Simulation summary

Task: estimate the r2SCAN meta-GGA result for As substituting for Si at the coincidence interface of tetragonal WSi<sub>2</sub>(110) with Ta-terminated WC-type TaN(0001) (lowest-energy site, one solute atom per 0.71 nm², 4:9 surface unit cell match, twist angle 0.2°, TaN strain 3.1% and 2.3%) (remark: an idealized interface, with no sites tried inside the TaN).
Answer: shortest As-Ta distance from the solute 2.52 Å, shortest As-W distance from the solute 2.54 Å, shortest As-Si distance from the solute 2.59 Å, Bader charge of the As solute -0.73 e and Voronoi volume of the As solute 14.2 Å³

Q: What does r2SCAN meta-GGA give for As substituting for Si at the coincidence interface of C54 TiSi2(001) with bcc Ta(110) (most stable site, one solute atom per 1.18 nm², matched at 6:15 surface cells, rotated by 10.7°, Ta strained by 1.6% and 0.2%, with a the shortest axis and c the longest) (remark: an idealized interface, with no sites tried inside the Ta)?
A: The shortest As-Ta distance from the solute is 2.62 Å, the shortest As-Ti distance from the solute is 2.62 Å, the shortest As-Si distance from the solute is 3.03 Å, the Bader charge of the As solute is -1.17 e and the Voronoi volume of the As solute is 17.0 Å³.